First-principles data

| Formula | Symmetry | Functional | Result |
|---|---|---|---|
| orthorhombic Ga3Si5P2 | Pmm2 | DFT-PBEsol | theoretical band gap 0.00 eV |
| tetragonal MgCuGe (magnesium copper germanide) | P4/nmm | DFT-PBEsol | volume 16.2 Å³/atom |
| cubic Y3Se4 (yttrium selenide) | Pm-3m | r²SCAN+rVV10 | spin polarisation of the current, negative for the minority spin 0.0 % |
| tetragonal Li-Mg-Au-In compound Li3MgAu2In2 | P-4m2 | DFT (r2SCAN) | bulk modulus 67 GPa; shear modulus 30 GPa; Young's modulus 78 GPa |